Computed values

Crystal & Space group & Functional & Calculated VBM–CBM gap [eV] \\
\hline
orthorhombic Ti$_3$TaCo$_4$Al$_4$ & #25 & r2SCAN-L & 0.00 \\